gas-phase dissociative electron attachment e⁻ + MoO2(Me-amd) → MoO2 + Me-amd⁻, Me-amd: N,N'-dimethylacetamidinato by PBE0-D3(BJ)//ωB97X-D3(BJ) (remark: not checked against measurements) → thermodynamic threshold (T = 0 K) 3.45 eV
amorphous SiO2 with 4.1 OH/nm², reaction O-[C4H12NSi]* + Hf(NEtMe)4 → O-Hf(NEtMe)3* + [C4H12NSi]NEtMe (Hf(NEtMe)4 = tetrakis(ethylmethylamido)hafnium) at a full inhibitor layer of bis(dimethylamino)dimethylsilane (bound by SiMe2(NMe2)2 + H* → SiC4H12N* + C2H7N; 2.1 per nm²), in-plane cell area 1.45 nm² by optB88-vdW//r²SCAN+rVV10 (remark: not checked against measurements; an unconfirmed saddle; one patch of a glass that a learned potential made; the slab has a lower form) → TS energy relative to separated reactants 1.18 eV, activation energy from the adsorbed state 2.31 eV